Calculations on orthorhombic C15H12S4 (No. 18) with r²SCAN+rVV10 yield an energy above the convex hull of 175 meV per atom, a cohesive energy Ec of 4.98 eV atom⁻¹ and a crystallographic density Dx of 1.57 g/cm³.

With r²SCAN, we obtain for orthorhombic NiPd2Sc5 (No. 55) a reflectivity for light of wavelength 450 nm of 42 %, a reflectivity for light of wavelength 550 nm of 46 %, a reflectivity for light of wavelength 633 nm of 52 % and a reflectivity for light of wavelength 650 nm of 52 %.